Calculated properties

compound & space group & system & theory & remark & result \\
\hline
β-B$_{3}$Si & - & Tl substituting for Si (site 1 of 2), on 1 of 16 sublattice sites & r2SCAN+D3(BJ) & doubtful: the cell isn't fully relaxed & total magnetization of the cell 1 μB; largest single-site spin moment (m$_{max}$) 0.128 μB \\
CaCu$_{2}$Ga$_{4}$Y & Amm2, orthorhombic & (010) face, 10.6 Å thick & PBEsol & - & specific surface energy 1.33 J m⁻² \\
AlO$_{6}$TaZr & P4$_{2}$nm, tetragonal & neutral O self-interstitial, 36-atom supercell & HSEsol & - & computed largest spacing between adjacent energy levels near the Fermi level 4.684 eV; computed highest occupied to lowest unoccupied eigenvalue gap 4.684 eV \\
Ta3CuAu2Zn6 & Cmmm & - & PBEsol & - & aggregate compressional wave velocity V$_{P}$ 4.260 km s⁻¹; polycrystalline transverse sound velocity 2.121 km s⁻¹; Debye temperature Θ$_{D}$ from the average sound velocity 287.6 K \\